Co3K8O8 [No. 12] by r2SCAN+U → Nv at 300 K 1.5e+21 cm⁻³, spacing between the uppermost valence band and the next one of like spin 0.00 eV, separation of the valence-band edges of the two spin channels 0.65 eV
Ag2InTe3 [No. 9] by r2SCAN+rVV10 → average volume per atom 32 Å³/atom
GeSeTh2 [No. 166] by r2SCAN+rVV10 → resistivity–mean free path product along the worst axis 15.8 ×10⁻¹⁶ Ω m²
CoFeGa2Hf2Ir2 [No. 115] by r2SCAN → Fe spin moment magnitude (with SOC) 1.74 μ_B, Co spin moment magnitude (with SOC) 1.43 μ_B
MoSb2Sc6 [No. 189] by r2SCAN → DOS at the Fermi level (SOC included) 0.40 per eV per atom
La2Ag3Ga [Pmm2] by r2SCAN → average volume per atom 24 Å³/atom
Ta2Co3Au2 [R-3m] by r2SCAN → unscreened Drude plasma energy 3.01 eV, lowest of the three principal unscreened plasma energies 2.87 eV, position of the lowest plasmon resonance 11.36 eV, solar absorptance at zero transmittance 44 %, light transmittance τv of a 10 nm layer 22 %, energy width ΔE of the hyperbolic window 0.00 eV
Ag3ScZn2 [No. 194] by r2SCAN → ΔHf -0.2 eV atom⁻¹
Au11GaY [No. 12] by r2SCAN → occupation n_4p per Ga atom 2.6, gallium 4p band centre (filled states only, Fermi level at zero) -4.50 eV
Mg5Sn3 [No. 65] by r2SCAN → reflectivity at 450 nm 72 %, reflectivity at 550 nm 68 %, reflectivity at 633 nm 69 %, reflectivity at 650 nm 69 %
OPdScY2 [No. 123] by r2SCAN → density of states at the Fermi energy 0.57 per eV per atom
Lu2(CN2)3 (lutetium carbodiimide) [No. 155] by r2SCAN → occupation n_5d per Lu atom 1.3, VBM-referenced center of mass of the occupied Lu 5d partial DOS -3.87 eV, occupation n_4f per Lu atom 14, VBM-referenced center of mass of the occupied Lu 4f partial DOS -2.93 eV, occupation n_2p per C atom 1.9, VBM-referenced center of mass of the occupied C 2p partial DOS -4.72 eV